Calculations on WMo2N3 [P63/mmc] (-2.4% biaxial strain in the (0001) plane, other dimensions held) with WC yield a computed Eg of 0.0 eV.
Calculations on HgCdSSe [R3m] with DFT (PBE) (remark: doubtful: it includes the strain energy of another functional's geometry) yield a formation energy from the elements of -0.4 eV/atom.
With DFT (PBE), we obtain for MnFeCo2 [P4/mmm] a formation energy from the elements of -0.1 eV/atom.
With DFT-LDA, we obtain for Cr2OSI2 [Pmm2] a cell volume per atom of 22 Å^3/atom.
Calculations on FeSi-type CoSi with WC yield a formation energy from the elements of -0.7 eV/atom. In the lab, CoSi (P213) shows a formation enthalpy of -24 kcal/mol (FeSi type).
Calculations on Hg4S2SeTe [P1] (Cm order with 46% unlike pairs) with DFT (PBEsol) yield a cell volume per atom of 29 Å^3/atom.
Calculations on K2NiCrF7 [Imma] with r2SCAN meta-GGA yield a total magnetic moment per atom of 0.5 μB per atom.
With DFT-LDA, we obtain for Ti2Sb [I4/mmm] an electronic DOS in a window of about ±0.2 eV centered on the Fermi energy of 0.965 states/eV per atom.